According to scalar-relativistic PBE0, a neutral Ca atom interacting with a neutral Sn atom in vacuum (lowest electronic state found, relative to the separate atoms) (remark: not checked against measurements) has an interaction energy (2 Å apart) of 3.997 eV, an interaction energy (2.2 Å apart) of 1.555 eV, an interaction energy (2.4 Å apart) of -0.089 eV and an interaction energy (2.6 Å apart) of -0.959 eV.
According to scalar-relativistic r2SCAN, a neutral C atom interacting with a neutral Si atom in vacuum (lowest electronic state found, relative to the separate atoms) (remark: not checked against measurements) has an interaction energy (0.7 Å apart) of 85.89 eV, an interaction energy (0.8 Å apart) of 54.95 eV, an interaction energy (0.9 Å apart) of 34.86 eV, an interaction energy (1 Å apart) of 20.81 eV, an interaction energy (1.1 Å apart) of 11.06 eV and an interaction energy (1.2 Å apart) of 4.584 eV.
At the scalar-relativistic r2SCAN level, an isolated pair of neutral Cu and Ta atoms (lowest electronic state found, relative to the separate atoms) (remark: not checked against measurements; lacks spin-orbit coupling, which matters here) shows an interaction energy (1 Å apart) of 142.6 eV, an interaction energy (1.1 Å apart) of 86.53 eV, an interaction energy (1.2 Å apart) of 52.66 eV, an interaction energy (1.3 Å apart) of 32.07 eV, an interaction energy (1.4 Å apart) of 19.50 eV and an interaction energy (1.5 Å apart) of 11.52 eV.
At the scalar-relativistic PBE0 level, a neutral B atom interacting with a neutral Cr atom in vacuum (lowest electronic state found, relative to the separate atoms) (remark: not checked against measurements) shows an interaction energy (1.4 Å apart) of 1.430 eV, an interaction energy (1.5 Å apart) of 0.409 eV and an interaction energy (1.6 Å apart) of -0.194 eV.